{"compound": "P21/c monoclinic phase of ZrO2 with Er dopants at 12.5% of cation sites and charge-neutralizing O vacancies at 3.12% of sites", "system": "cell and ions relaxed to zero stress, single Zr28Er4O62 SQS cell", "method": "r²SCAN+rVV10", "remark": "not checked against measurements; 4f levels left out", "calculated band gap Eg (counting any defect levels) [eV]": 3.95}
{"compound": "ZrO2:Gd,Ge (antipolar Pbca, Gd = 6.25% of cations, Ge = 3.12% of cations, compensating V_O = 1.56% of O sites)", "system": "cell and ions relaxed to zero stress, single Zr29Gd2GeO63 SQS cell", "method": "HSE06 on r²SCAN+rVV10 geometries", "remark": "not checked against measurements; 4f levels left out", "calculated band gap Eg (counting any defect levels) [eV]": 5.18}